Calculated properties

Q: What does PBEsol give for Pca2₁ Hf0.25Zr0.75O2 with 6.25% Ti on the cation sites (zero stress, single Zr23Hf7Ti2O64 SQS cell, homogeneous polarization switching with polar and spacer layers interchanged) (remark: not checked against measurements; another path to the same state is lower)?
A: The polarization reversal barrier is 80.1 meV per formula unit.

Q: What does PBEsol give for wurtzite-type GaN with calcium substituted on 25% and niobium on 12.5% of the cation sites (zero stress, one Ga30Ca12Nb6N48 SQS supercell, coherent switching path through the planar layered-hexagonal structure) (remark: not checked against measurements)?
A: The polarization reversal barrier is 190.5 meV per formula unit, the energy difference between the reversed and initial states at fixed dopant positions is 11.6 meV per formula unit and the spontaneous polarization P_s (half the switched charge along c) is 116.5 μC cm⁻².

Q: What does r2SCAN give for polar orthorhombic (Pca21) Hf0.5Zr0.5O2 with Se on 3.12% of the anion sites (stress-free, one quasi-random Hf16Zr16O62Se2 cell, lowest unconstrained path found for polarization reversal in 32 formula units) (remark: not checked against measurements; the path passes a structure below both polar states)?
A: The polarization reversal barrier is 24.5 meV per formula unit.

Q: What does PBEsol give for wurtzite-type AlN with magnesium substituted on 16.7% and titanium on 16.7% of the cation sites ((0001) film, ε_xx = ε_yy = +2%, single SQS cell (Al32Mg8Ti8N48), lowest unconstrained switching pathway found, 48 f.u. switched) (remark: not checked against measurements)?
A: The polarization reversal barrier is 57.3 meV per formula unit.

Task: estimate the r2SCAN+rVV10 result for ZnO (wurtzite), Co content 8.33% of cation sites (zero stress, one Zn44Co4O48 SQS supercell, coherent switching path through the planar layered-hexagonal structure) (remark: not checked against measurements; a structure has almost no gap, so the k-mesh may be too coarse).
Answer: polarization reversal barrier 108.8 meV per formula unit and energy difference between the reversed and initial states at fixed dopant positions 0.0 meV per formula unit

Q: What does LDA give for Pca2₁ ZrO2 with 3.12% Be on cation sites, compensated by vacancies on 1.56% of O sites ((001) layer under equibiaxial strain of -2%, one Zr31BeO63 special quasi-random cell, domain-wall-free switching through Pbcm with oxygen displaced across the cation layers) (remark: not checked against measurements)?
A: The polarization reversal barrier is 120.9 meV per formula unit, the energy difference between the reversed and initial states at fixed dopant positions is 9.8 meV per formula unit and the spontaneous polarization P_s (half the switched charge along c) is 71.6 μC cm⁻².

Q: What does LDA give for Pca2₁ HfO2 with 12.5% Ti on the cation sites (ε = -2% (biaxial), (001) film, Hf28Ti4O64 SQS supercell, uniform P reversal, spacer and polar layers trading places) (remark: not checked against measurements)?
A: The polarization reversal barrier is 85.9 meV per formula unit, the energy difference between the reversed and initial states at fixed dopant positions is 0.5 meV per formula unit and the spontaneous polarization P_s (half the switched charge along c) is 65.1 μC cm⁻².

Task: estimate the r2SCAN result for Pca2₁ Hf0.5Zr0.5O2 with 12.5% Ce on the cation sites ((001) film, ε_xx = ε_yy = +2%, single SQS cell (Hf14Zr14Ce4O64), lowest unconstrained switching pathway found, 32 f.u. switched) (remark: not checked against measurements; the path passes a structure below both polar states).
Answer: polarization reversal barrier 6.5 meV per formula unit

Q: What does LDA give for wurtzite-type GaN with beryllium substituted on 12.5% and titanium on 12.5% of the cation sites (σ = 0, Ga36Be6Ti6N48 SQS (one configuration), lowest path found for P reversal of 48 f.u., no constraint on the path) (remark: not checked against measurements)?
A: The polarization reversal barrier is 92.4 meV per formula unit.

Q: What does r2SCAN+rVV10 give for polar Pca2₁ HfO2 with cation-site fractions of 6.25% Ba and 12.5% Ta (zero external stress, single Hf26Ta4Ba2O64 SQS cell, concerted ferroelectric switching via tetragonal geometry) (remark: not checked against measurements; the tetragonal structure is no minimum here, so the path may pass by others)?
A: The polarization reversal barrier is 55.1 meV per formula unit, the energy difference between the reversed and initial states at fixed dopant positions is -16.7 meV per formula unit and the spontaneous polarization P_s (half the switched charge along c) is 53.5 μC cm⁻².

Q: What does LDA give for Pca2₁ ZrO2 with 12.5% Sc on cation sites, compensated by vacancies on 3.12% of O sites ((001) film, ε_xx = ε_yy = +2%, single SQS cell (Zr28Sc4O62), lowest unconstrained switching pathway found, 32 f.u. switched) (remark: not checked against measurements; the polar phase is strongly distorted; its saddle is one of uniform reversal)?
A: The polarization reversal barrier is 10.1 meV per formula unit.

Q: What does HSE06 on r2SCAN+rVV10 geometries give for polar orthorhombic (Pca21) Hf0.75Zr0.25O2 with Al on 6.25% of the cation sites and compensating vacancies on 1.56% of the O sites (stress-free, one quasi-random Hf23Zr7Al2O63 cell, lowest unconstrained path found for polarization reversal in 32 formula units) (remark: not checked against measurements)?
A: The polarization reversal barrier is 29.0 meV per formula unit.

Q: What does r2SCAN give for Pca2₁ HfO2 with 6.25% Sc on cation sites, compensated by vacancies on 1.56% of O sites ((111) film, ε_xx = ε_yy = +1%, single SQS cell (Hf30Sc2O63), lowest unconstrained switching pathway found, 32 f.u. switched) (remark: not checked against measurements)?
A: The polarization reversal barrier is 39.0 meV per formula unit.

Task: estimate the HSE06 on r2SCAN+rVV10 geometries result for wurtzite GaN with Sr on 12.5% of the cation sites and Hf on 12.5% of the cation sites (stress-free, one quasi-random Ga36Sr6Hf6N48 cell, uniform polarization reversal through the layered hexagonal structure) (remark: not checked against measurements).
Answer: polarization reversal barrier 332.1 meV per formula unit

Task: estimate the r2SCAN+rVV10 result for Pca2₁ HfO2 with 6.25% La on cation sites, compensated by vacancies on 1.56% of O sites ((111) film, +3% biaxial strain, Hf30La2O63 SQS cell, homogeneous polarization switching via the tetragonal phase) (remark: not checked against measurements; probably an upper bound; the tetragonal structure is no minimum here, so the path may pass by others).
Answer: polarization reversal barrier 45.3 meV per formula unit

Task: estimate the PBEsol result for wurtzite-type GaN with zinc substituted on 8.33% and silicon on 8.33% of the cation sites ((0001) film, ε_xx = ε_yy = +2%, single SQS cell (Ga40Zn4Si4N48), lowest unconstrained switching pathway found, 48 f.u. switched) (remark: not checked against measurements).
Answer: polarization reversal barrier 93.4 meV per formula unit